Computed values

1. gallium phosphide (GaP), P monovacancy paired with a Ga monovacancy, charge 0, atom: Ga with 3 P at 2.29 to 2.31 Å, 2.9 Å from the defect: DFT (r2SCAN) Bader charge of Ga (ground state) 0.75 e, change in the Bader charge of Ga (from the perfect crystal) -0.05 e